Computed values

interstitial H in amorphous In-Si oxide (In:Si = 5:1), charge -1, as a hydroxyl whose O is bonded to In at 2.10 Å, In at 2.25 Å, with the next O 1.85 Å from H; r2SCAN (remark: a learned potential made the glass; this method's wavenumbers just missed their lab check); harmonic O-H stretch wavenumber: 3612 cm-1; O-H bond length: 0.969 Å; Bader charge of H: 0.58 e
cubic Y2O3 [Ia-3], S migration by the vacancy mechanism, path: the lowest for long-range travel, on O's site, paired with a vacancy of O, charge +2; r2SCAN (remark: a rival form or path lies close; not checked against measurements); migration barrier at a hydrostatic volume change of -1.5%: 2.892 eV; migration barrier at a hydrostatic volume change of +1.5%: 2.795 eV; migration barrier at -2% biaxial strain in the (001) plane in the most favourable orientation: 3.013 eV; migration barrier at +2% biaxial strain in the (001) plane in the most favourable orientation: 2.720 eV; migration barrier at -1% strain under uniaxial stress along [110] in the most favourable orientation: 2.851 eV; migration barrier at +1% strain under uniaxial stress along [110] in the most favourable orientation: 2.762 eV
gaseous GeMe2Br2, name: dibromodimethylgermane; G0W0@ωB97X-D3(BJ)//ωB97X-D3(BJ); binding energy of occupied level 1 (counted from the highest, with levels of like energy grouped): 10.4 eV; binding energy of occupied level 2 (counted from the highest, with levels of like energy grouped): 10.4 eV; binding energy of occupied level 3 (counted from the highest, with levels of like energy grouped): 10.8 eV; binding energy of occupied level 4 (counted from the highest, with levels of like energy grouped): 12.2 eV; binding energy of occupied level 5 (counted from the highest, with levels of like energy grouped): 12.3 eV; binding energy of occupied level 6 (counted from the highest, with levels of like energy grouped): 14.8 eV
Pt_Si–H complex near the Si(001)/SiO2 interface, Si side of interface 1, d = 3.6 Å; TASK (remark: one site in one model; shallow levels aren't counted); stable charge with the Fermi level at the VBM of Si: 1 e; stable charge with the Fermi level at the CBM of Si: -1 e
amorphous Ga-Zn-O with Ga:Zn = 1:1, O atom (bonded to 2 Ga and 1 Zn; 3.69 Å from the defect) at an O vacancy (charge +2; the missing O was bonded to 2 Ga and 1 Zn; nearest metals Ga at 2.0 Å, Ga at 2.1 Å, Zn at 2.1 Å, Ga at 2.2 Å and Ga at 3.2 Å); HSE06 on r²SCAN geometries (remark: such values missed their lab check; a learned potential made the glass; includes a lasting rearrangement of the glass); quadrupole coupling C_Q of ¹⁷O: 6.16 MHz
amorphous 3:1:1 indium-gallium-zinc oxide, Zn atom (bonded to 5 O at 1.91 to 2.49 Å), pristine, quenched model 8; r²SCAN with semicore states (remark: such values missed their lab check; a learned potential made the glass); quadrupole coupling C_Q of ⁶⁷Zn: -19.0 MHz
amorphous Ga-Zn oxide (Ga:Zn = 2:1), Zn atom (bonded to 4 O; 3.73 Å from the defect) at an O vacancy with one H 2.3 Å away (charge -1; as H on metal; the missing O was bonded to 2 Ga and 1 Zn; the metals nearest to the vacant site are Zn at 1.2 Å, Ga at 1.7 Å, Ga at 2.5 Å, Ga at 3.0 Å and Ga at 3.1 Å); LAK on r²SCAN geometries (remark: such values missed their lab check; a learned potential made the glass; metals trap two of the electrons); quadrupole coupling C_Q of ⁶⁷Zn: 24.7 MHz
α-cristobalite SiO2(101) with 4.9 single silanols per nm², band of the Si-O stretch of O bonded to Hf and Si (mixed with the O-C stretch of CH2 bonded to C and O; one mode per cell) at the reacting site after the step O-H* + Hf(OEt)4 → O-Hf(OEt)3* + EtOH, 1.6 nm² cell; rev-vdW-DF2 (remark: not checked against measurements; the product may have lower forms); infrared intensity (per cell, field normal to the surface): 290 km/mol
ZnO, sodium interstitial, charge state +1, free-carrier scattering neglected, directionally averaged; HSE06 (partly with r²SCAN force constants) + T-matrix and Boltzmann transport (remark: the same calculation in r2SCAN missed its lab check on dopants that give free carriers; the defect's scattering is probably a little low); threshold defect concentration (lowering the lattice thermal conductivity at 300 K by 10%): 2.4e+19 cm⁻³; threshold defect concentration (lowering the lattice thermal conductivity at 300 K by 50%): 3.5e+20 cm⁻³
gaseous SnCl4(NCMe), name: (acetonitrile)tetrachlorotin; G0W0@ωB97X-D3(BJ)//ωB97X-D3(BJ) (remark: not checked against measurements); binding energy of occupied level 2 (counted from the highest, with levels of like energy grouped): 11.6 eV; binding energy of occupied level 3 (counted from the highest, with levels of like energy grouped): 12.0 eV; binding energy of occupied level 4 (counted from the highest, with levels of like energy grouped): 12.5 eV; binding energy of occupied level 5 (counted from the highest, with levels of like energy grouped): 13.6 eV; binding energy of occupied level 6 (counted from the highest, with levels of like energy grouped): 13.9 eV; binding energy of occupied level 7 (counted from the highest, with levels of like energy grouped): 15.4 eV
Cl-modified TiN(100) (N → 3 Cl, 1.4 per nm²), initially bare, recoil ejection of TiCl from the surface, 9.946 eV recoil along the outward surface normal applied to TiCl as a unit, bridging ligands included, 4 Ti-N and 3 Cl-Ti surface bonds, Ti 2.53 Å beneath the topmost atom, 0.71 nm² supercell, T = 0 K, single MD trajectory; r²SCAN molecular dynamics; angle of its flight from the normal (as the TiCl3 comes clear): 40 degrees; kinetic energy of its lateral motion (as the TiCl3 comes clear): 0.35 eV; kinetic energy of its rotation and vibration (as the TiCl3 comes clear): 2.27 eV; kinetic energy of the slab (as the TiCl3 comes clear): 0.46 eV; largest displacement in the slab (as the TiCl3 comes clear): 0.27 Å
amorphous In-Ga-O with In:Ga = 3:1, O atom (neighbours Ga at 1.85 Å (which has 4 O), In at 2.10 Å (6 O), In at 2.24 Å (6 O)), quenched, defect-free, sample ID 5, 1 eV broadening applied, energy calibrant: measured ZnO peak; r²SCAN with half a core hole (remark: such values missed their lab check; a learned potential made the glass); onset of the O K-edge absorption (where the cross-section reaches 0.25 Mb): 531.74 eV; centroid of the O K-edge absorption (over 528 to 548 eV): 538.26 eV; peak energy of the O K-edge absorption (1st of 4 peaks): 534.1 eV; peak energy of the O K-edge absorption (2nd of 4 peaks): 537.7 eV; peak energy of the O K-edge absorption (3rd of 4 peaks): 540.4 eV; peak energy of the O K-edge absorption (4th of 4 peaks): 544.6 eV
bare Ta(110) slab, Pt atom (in C8H13Pt; bonded to 3 C, and to 4 Ta of the surface) of reacted Pt(MeCp)Me3 (split into C8H13Pt (on Ta) and CH3 (on Ta)), surface coverage 0.81 nm⁻²; PBEsol ΔSCF on r²SCAN+rVV10 geometries (remark: not checked against measurements; other products may be lower; less sure for a transition metal in a compound); core-level Pt 4f7/2 binding-energy shift (relative to Pt bonded to 8 C in gaseous Pt(MeCp)Me3, after adding the adsorbate-free surface's work function): -1.59 eV
Ni substituting for Al at the Σ5 (310)[001] symmetric tilt grain boundary in L12 Al3Sc, 1.89 solute atoms per nm²; LAK + Landauer transport (remark: the same calculation in r2SCAN missed its lab check on pure metals' clean boundaries; may not be converged); specific resistance added to the clean boundary's: 0.17 fΩ m²; specific resistance: 1.97 fΩ m²; mean electron reflection probability: 53.3 %; Landauer conductance per area: 0.2697 ×10¹⁵ S/m²
isolated slab of 6 cation layers cleaved from bulk rutile GeO2 (P42/mnm) along the (101) plane, 2×1 cell, 1 × (O → 2 F) on each face, 46 Å² cell; r²SCAN+rVV10 (remark: not checked against measurements); effective coordination number in cation layer 1 (counted from the surface, mean of both faces): 4.5; effective coordination number in cation layer 2 (counted from the surface, mean of both faces): 6.0; effective coordination number in cation layer 3 (counted from the surface, mean of both faces): 6.0
CH3CH2OH adsorbed on Pt(111); optB88-vdW//rev-vdW-DF2 (remark: the same calculation in rev-vdW-DF2 missed its lab check on binding energies); harmonic free energy of adsorption at 10 Pa (200 °C): 0.47 eV; harmonic free energy of adsorption at 10 Pa (300 °C): 0.70 eV; harmonic free energy of adsorption at 10 Pa (400 °C): 0.94 eV
baddeleyite (ZrO2), chlorine at the oxygen position adjacent to a vacant oxygen site, charge 0, spin 1/2, on the O site with 3 Zr at a mean 2.09 Å and the O site with 3 Zr at a mean 2.09 Å, about C1 symmetry, nucleus: Zr with 6 O at 2.03 to 2.32 Å and 1 Cl at 2.47 Å, 4.59 Å from the atom with the most spin; PBEsol on HSE06 geometries; net spin on the atom (in its Voronoi cell): 0.008 electrons
water attack on cluster-modeled InP (In(OH)2(H2O)-PH2) with In-P bond rupture in aqueous solution, microsolvated by 6 additional waters, hydrolysis in pure water; PBE0-D3(BJ)/SMD//B3LYP-D4 (remark: this method missed its lab check; in ωB97M-V/SMD it lies below a neighboring minimum, so is no barrier from that side; includes the metal's uptake of water; the metal may hold too few waters); Gibbs energy of the second transition state relative to the separated reactants (In-P breaks, 25 °C): 25.8 kJ/mol
gaseous CuC6H14PSe2, the monomer of Cu4(C6H14PSe2)4 (C6H14PSe2 has SMILES CC(C)P(=[Se])([Se-])C(C)C), from the crystal structure (P21/c, Z = 4, primitive cell); rev-vdW-DF2; dipole moment: 2.80 D
amorphous In-Ga-Zn oxide (In:Ga:Zn = 3:1:2), In atom (with a share of the trapped electrons; neighbours O at 2.17, 2.18, 2.19 and 2.20 Å; H at 2.41 Å; nearest metal Ga at 2.71 Å; 2.07 Å from the defect) at an O vacancy with one H 2.3 Å away (charge -1; as H on metal; the missing O was bonded to 3 In and 1 Ga; the metals nearest to the vacant site are Ga at 1.8 Å, In at 2.1 Å, In at 2.3 Å, In at 2.7 Å and Zn at 3.0 Å); r²SCAN ΔSCF (remark: not checked against measurements; a learned potential made the glass; the structure isn't a minimum in HSE06; it may ionize in a larger cell; metals trap two of the electrons, and in HSE06 such forms are almost never as stable as charge +1; without the cell's charged background, about 0.2 eV higher per unit of positive charge); core-level In 3d binding-energy shift (relative to its element's mean in the defect-free film): -0.94 eV
aqueous cleavage of the B-O bond of [BF3-OSiH3]⁻ (a cluster model of borosilicate glass) by acid hydrolysis with H3O⁺, 1 M etchant, +3 explicit H2O, direct reaction, no adduct formed; PBE0-D3(BJ)/SMD//B3LYP-D4 (remark: this method missed its lab check; the change with temperature is unreliable); log10 of the Eyring rate per bond in s⁻¹ (80 °C, 1 mol/L of etchant): -4.4; log10 of the Eyring rate per bond in s⁻¹ (160 °C, 1 mol/L of etchant): -2.5
P6₃mc phase of InN with 2.78% of its nitrogen atoms replaced by tellurium (8.9×10²⁰ cm⁻³), neutral dopants arranged periodically, fixed undoped r2SCAN cell, without spin-orbit interaction; TASK on r²SCAN geometries (remark: not checked against measurements); number of free electrons per dopant: 1
adsorbed CH3CH2I on the ruthenium (0001) surface already bearing 1.9 methylcyclopentadienyl groups per square nanometer, slab cell with a surface area of 1.59 nm²; r²SCAN+rVV10//rev-vdW-DF2 (remark: the same calculation in rev-vdW-DF2 missed its lab check on clean surfaces; the clean surface's cell may differ in width); change in adsorption energy from the clean surface (positive if weaker): 0.27 eV
reaction Si2H6* + Cl* → SiH3SiH2* + HCl* on Si-terminated PtSi(011) (axes b < a < c) precovered with 6.3 Cl per nm², slab cell with a surface area of 1.58 nm²; rev-vdW-DF2 (remark: the barrier may be too high, as the path starts above the reactants' lowest state; the surface itself rearranges; the layer rearranges into a higher form than its reference, and a lower one may exist); Si-H distance in the transition state (breaking bond): 1.83 Å; H-Cl distance in the transition state (forming bond): 1.76 Å; magnitude of the transition state's imaginary frequency (rigid slab): 779 cm-1; net Bader charge on the adsorbate in the transition state: -0.18 e; zero-point correction to the forward barrier: -0.10 eV